Computed values

| compound | symmetry | system | theory | remark | result | observed |
|---|---|---|---|---|---|---|
| Zr5C4 | R-3m, #166 | - | PBEsol | - | theoretical band gap 0.00 eV | - |
| GaZnNO | Pca2_1, #29 | Se substitutional on N, 1 in 8 | LDA | doubtful: it includes the strain energy of another functional's geometry | substitution energy 2.60 eV | - |
| In4Se3S | - | two-dimensional crystal | rSCAN | doubtful: it includes the strain energy of another functional's geometry | energy of mixing from InSe and InS as such sheets 2.669 meV/atom | - |
| Zr3HfS6 | C2/m, #12 | Te substitutional on S (site 2 of 2), 1 in 18 | r2SCAN+SOC | doubtful: it includes the strain energy of another functional's geometry | substitution energy 1.77 eV | - |
| Pd4Ni5 | I4/mmm | - | HSE06 | - | density of states within about 0.2 eV of the Fermi level 0.331 states/eV per atom; spin polarisation near the Fermi level -39.88 %; largest spin moment on one atom 1.014 μB | - |
| Cd2SeTe | Pmc2_1, #26 | (010) face, 7.7 Å film | HSE06 | - | theoretical band gap 1.78 eV | - |
| AuCuMg8O10 | P4/m, #83 | - | r2SCAN | - | volume 9.7 Å³ per atom | - |
| CaIrNiP2 | I-4m2 | (100) surface, 5.9 Å film | PBEsol | - | density of states within about 0.2 eV of the Fermi level 0.545 states/eV per atom | - |
| inverse Heusler Mn2CoAl | F-43m | - | PBEsol | doubtful | largest spin moment on one atom 2.420 μB | - |
| Li2NaSb | Fm-3m, #225 | (110) face, 7.2 Å film | MS0 | - | electron affinity 3.17 eV | - |
| NaCl-type GaN | - | vanadium substitutional on Ga, 1 in 16 | PBEsol | - | net spin moment of the cell 1.94 μB; largest spin moment on one atom 1.706 μB | - |
| 3R-WS2 | - | two-dimensional crystal, 3 layers | GW (G₀W₀@r2SCAN) | - | theoretical smallest direct gap 2.474 eV | bulk WS2 (3R, R3m): smallest direct gap = 2.06 eV (77 K, A exciton transition energy, exciton binding not added) |